{"compound": "cubic TiNbMoRu", "space_group": "F4̄3m", "method": "SevenNet-l3i5 (machine-learned potential)", "lowest optical-branch frequency at the BZ center (negative for an imaginary mode) [cm⁻¹]": 129.4}